According to DFT-r2SCAN, an Al vacancy defect adjacent to substitutional S on the N site in w-AlN (charge -2, atom: Al with 3 N at 1.87 to 1.88 Å and 1 S at 2.20 Å, 2.2 Å from the defect) has an Al Bader charge q (ground state) of 2.37 e and a Bader charge difference Δq of Al (defective minus pristine crystal) of -0.03 e.
At the HSE06-D3(BJ)//r2SCAN+rVV10 level, the reaction O-H* + Ru(tmm)(CO)3 → O-Ru(CO)3(tmm·H)* (Ru(tmm)(CO)3 = tricarbonyl(trimethylenemethane)ruthenium) at a full inhibitor layer of (dimethylamino)trimethylsilane (bound by SiMe3(NMe2) + H* → SiC3H9* + C2H7N; 2.7 per nm²), less one molecule per cell, on amorphous MoO$_{3}$, OH coverage 4.1 nm⁻² (native MoOx model) (simulation cell cross-section 1.46 nm²) (remark: not checked against measurements; one patch of a glass that a learned potential made) shows a reaction energy from the separated reactants to the adsorbed products of -0.80 eV.